DFT (r2SCAN) predicts that a neutral O-site vacancy (v(O)) (4-fold site) in monoclinic VHfO₄ (space group No. 13) (24-atom simulation cell) has a net spin magnetic moment per cell of 4.057 Bohr magnetons and a largest atomic spin magnetic moment of 1.075 Bohr magnetons.
TASK predicts that the (100) surface of tetragonal NbSr₂O₄ (space group No. 139) (4.0 Å thick film) has a near-Fermi-level density of states (DOS, window half-width ≈ 0.2 eV) of 0.376 states/eV per atom.
hybrid DFT (HSE06) gives the (100) surface of tetragonal NiPdFe₂ (space group No. 139) (3.6 Å thick film) (remark: doubtful: it includes the strain energy of another functional's geometry) an E_surf of 1.75 J/m².
hybrid DFT (HSE06) predicts that orthorhombic CoAuNa₂O₄ (space group No. 38) (remark: not the ground state) has a computed largest energy gap near the Fermi level of 3.177 eV, a computed energy of the lowest unoccupied state relative to the highest occupied state of 3.177 eV and a largest atomic spin magnetic moment of 1.738 Bohr magnetons.
EAM (force field) predicts that TaTiW2Mo2 (space group I4/mmm) has an atomic volume of 16.4 Å³/atom.
hybrid DFT (HSE06) gives the (110) surface of cubic SnHgCa₂ (space group No. 225) (13.3 Å thick film) a work function φ of 3.36 eV.
PBEsol+DMFT predicts that tetragonal MnTi₄Se₈ (space group No. 119) has a maximum long-time d-shell magnetic moment in the paramagnetic phase of 4.304 Bohr magnetons and a largest instantaneous d-shell moment m_inst of 4.369 Bohr magnetons.
DFT (r2SCAN) predicts that orthorhombic Al₂GaInCu₄S₈ (space group No. 38) has an electron effective mass of 0.22 m0.
hybrid DFT (HSE06) predicts that the (11-20) surface of rhombohedral BiLi₂RbCl₆ (space group No. 148) (13.1 Å thick film) (remark: doubtful: the cells may differ in a second way, such as a distortion that only some of them made, so their differences needn't come from the stated change) has an electron affinity (EA) of 3.27 eV.
HISS gives orthorhombic TaAg₃Se₂Te₂ (space group No. 35) a computed largest energy gap near the Fermi level of 2.232 eV and a computed energy of the lowest unoccupied state relative to the highest occupied state of 2.232 eV.
DFT (LDA) predicts that a neutral Sc-site vacancy (V(Sc)) (12-fold site) in hexagonal Sc₈Se (space group No. 189) (27-atom simulation cell) has a near-Fermi-level density of states (DOS, window half-width ≈ 0.4 eV) of 1.310 states/eV per atom.
DFT (r2SCAN) gives the (010) surface of monoclinic InCu₂Se₂S (space group No. 9) (5.9 Å thick film) an average distance from each atom to its closest neighbor of 2.306 Å, a slab thickness d between the centres of the outermost atoms of 4.371 Å and a shortest interatomic distance of 2.222 Å.
DFT-PBEsol gives a substitutional Ge impurity at the Sb site (Ge(Sb)) (site 2 of 4) in a sheet of Sb₄Se₃Te₃ (substitution level 1/8) (remark: doubtful) a work function φ of 5.17 eV.
HSEsol+SOC predicts that an isolated sheet of monoclinic BiSb₂GaSe₆ (space group No. 8) (3 layers thick) (remark: doubtful) has an electron affinity (EA) of 5.14 eV.
r2SCAN+rVV10 predicts that a substitutional Co impurity at the Cd site (Co(Cd)) in wurtz-stannite CdCu₂SiS₄ (substitution level 1/4) has a net spin magnetic moment per cell of 3 Bohr magnetons and a largest atomic spin magnetic moment of 2.401 Bohr magnetons.
DFT-PBEsol gives a neutral Zn-site vacancy (V(Zn)) (site 3 of 4) in monoclinic Zn₈Cu₄Ag (space group No. 12) (relative to the pure elements, supercell of 26 atoms) (remark: doubtful) a defect formation enthalpy ΔHf of 1.25 eV.
hybrid DFT (HSE06) predicts that a (010) slab of GaFeSc₄ (ca. 12 Å thick, in the ordered crystal's own setting, outermost Sc sites occupied by Hf) has a computed VBM–CBM gap of 0.00 eV.
optB88-vdW predicts that LaPdSn (space group Pnma) (remark: doubtful: it includes the strain energy of another functional's geometry) has a formation energy of -0.90 eV atom⁻¹.
DFT-PBEsol predicts that the (010) surface of monoclinic SnY₄Te₄ (space group No. 12) (8.6 Å thick film) has an E_surf of 0.82 J/m².
DFT (r2SCAN) gives neutral antisite Zn on the Hf sublattice (Zn(Hf)) in tetragonal ZnVHf₂ (space group No. 123) (relative to the pure elements, supercell of 32 atoms) (remark: doubtful: the cells may be in different spin or electronic states, so their differences needn't come from the stated change) a defect formation enthalpy ΔHf of -2.18 eV.
DFT-PBEsol predicts that neutral O at an interstitial site (Oᵢ) in tetragonal CuWTi₂ (space group No. 123) (relative to the pure elements, supercell of 32 atoms) has a defect formation enthalpy ΔHf of -3.66 eV.
r2SCAN+SOC gives the (110) surface of tetragonal CuPt₂Ti (space group No. 123) (9.1 Å thick film) a near-Fermi-level density of states (DOS, window half-width ≈ 0.2 eV) of 0.350 states/eV per atom.
hybrid DFT (HSE06) gives orthorhombic BiZr₂La₂Sb (space group No. 42) a computed VBM–CBM gap of 0.00 eV.
DFT-PBEsol gives a (001) slab of PtNi (thickness: approx. 8 Å) a near-Fermi-level density of states (DOS, window half-width ≈ 0.2 eV) of 1.674 states/eV per atom, a spin polarization ratio near the Fermi energy of -43.63 % and a largest atomic spin magnetic moment of 0.798 Bohr magnetons.
HSE12 gives a substitutional Br impurity at the I site (Br(I)) (2-fold site) in a sheet of ScOI (25% Br-doped) (remark: doubtful) an ionisation energy of 6.64 eV.
DFT (r2SCAN) predicts that the (110) surface of Zr6C3O2 (space group C2/m) (9.4 Å film) has a near-Fermi-level density of states (DOS, window half-width ≈ 0.2 eV) of 0.484 states/eV per atom.
r2SCAN+SOC predicts that CaHfCu4Al2 (space group P-6m2) has a near-Fermi-level density of states (DOS, window half-width ≈ 0.4 eV) of 0.410 states/eV per atom.
DFT (r2SCAN) predicts that the (10-10) surface of hexagonal Mo₃Ti₃Ge₂Si (space group No. 189) (6.0 Å thick film) has an average distance from each atom to its closest neighbor of 2.508 Å, a slab thickness d between the centres of the outermost atoms of 4.248 Å and a shortest interatomic distance of 2.430 Å.
HSEsol predicts that Sc4AgZn (space group P4/mmm) has a computed VBM–CBM gap of 0.00 eV.
optB88-vdW gives a substitutional Bi impurity at the Sn site (Bi(Sn)) in hexagonal SnNb₄C₂P (space group No. 187) (substitution level 1/4) (remark: doubtful: it includes the strain energy of another functional's geometry) a substitutional energy of 0.76 eV.
DFT-PBEsol gives tetragonal PdRb₂H₄ (space group No. 139) (remark: without LO-TO splitting) a top zone-centre optical mode of 1865 cm⁻¹.
hybrid DFT (HSE06) predicts that orthorhombic AlRu₄TiHf₂ (space group No. 47) has a bulk modulus K of 223 GPa.